DFT results

monoclinic Ag3NbS2TeSe [Cm, no. 8] was studied in HSE06, where its calculated band gap equals 2.1 eV.

Within rev-vdW-DF2, rhombohedral GaGeS [R-3m, no. 166] is found to have a calculated band gap of 0.0 eV.

Within HSE06, InAl3As4 [P-43m] (+1.6% uniaxial strain along [001]) is found to have a calculated band gap of 2.1 eV.

Within M06-SX, orthorhombic InGaPAs [Pmm2, no. 25] is found to have a calculated band gap of 1.3 eV.